Computed values

trivalent silicon defect bonded to three Si atoms near the interface of La-doped HfO₂/SiO₂ on Si(001), top interface SiO₂/Si(001), no. 1, 0.7 Å on the Si side by r2SCAN (remark: one site in one model; one charge is only metastable; the same calculation in HSE06 failed its lab check) → transition level above valence band of Si (+1/0) -0.12 eV
H at an interstitial site near the interface between (001)-oriented silicon and its SiO₂ overlayer in model 2, bonded to 2 Si (charge +1) or 1 Si (charge -1), 0.4 Å into Si from interface 2 by HISS (remark: one site in one model; its depth differs with its charge; the same calculation in HSE06 missed its lab check) → transition level above valence band of Si (+1/-1) 1.12 eV
an O vacancy near the interface of Hf0.5Zr0.5O2/SiO2 on Si(001), 0.1 Å into the amorphous Hf0.5Zr0.5O2 from interface 3, the second interface of SiO2 with Hf0.5Zr0.5O2, at a site bonded to 1 Si + 1 Zr by HISS (remark: one site in one model; one charge is only metastable; a lower structure may be missing; the same calculation in HSE06 missed its lab check) → transition level above valence band of Si (+2/0) -0.06 eV
an N dangling bond (backed by two Si) near the interface of Si3N4 on Si(001), 1.4 Å into the amorphous Si3N4 from interface 2 by HISS (remark: one site in one model; one charge is only metastable; the glass itself may hold the carrier; the same calculation in HSE06 missed its lab check) → transition level above valence band of Si (0/-1) -0.15 eV
nitrogen vacancy (V_N) in the vicinity of the Si₄O₅N₂/Si(001) interface, 2.1 Å from interface 1 in a-Si₄O₅N₂, coordinated by 3 Si by r2SCAN (remark: one site in one model; the defect moves or rebonds away from this site; includes a wider rearrangement of the stack; not converged with the cell's size; the same calculation in HSE06 missed its lab check) → transition level above valence band of Si (0/-1) 0.68 eV
near-interface O vacancy with incorporated H in the HfO₂/Si(001) stack, 0.3 Å into the amorphous HfO2 from interface 1, the upper (001) face of Si against HfO2 by TASK (remark: one site in one model; one charge is only metastable; the passivant doesn't stay bonded at the defect; the defect moves or rebonds away from this site; includes a wider rearrangement of the stack; the same calculation in HSE06 missed its lab check) → transition level above valence band of Si (+3/+2) 1.21 eV
an O vacancy near the interface of Si2N2O on Si(001), 1.8 Å into the amorphous Si2N2O from interface 2, at a site bonded to 2 Si by TASK (remark: one site in one model; a lower state of another sort isn't counted; the same calculation in HSE06 missed its lab check) → transition level above valence band of Si (+1/0) 0.27 eV
N on Si's site with added H near the interface of Al2O3 on Si(001), 3.5 Å into the Si from interface 1, the upper (001) face of Si against Al2O3 by TASK (remark: one site in one model; one charge is only metastable; the passivant doesn't stay bonded at the defect; the same calculation in HSE06 missed its lab check) → transition level above valence band of Si (+1/0) -0.73 eV, transition level above valence band of Si (0/-1) 1.42 eV, transition level above valence band of Si (0/-2) 1.22 eV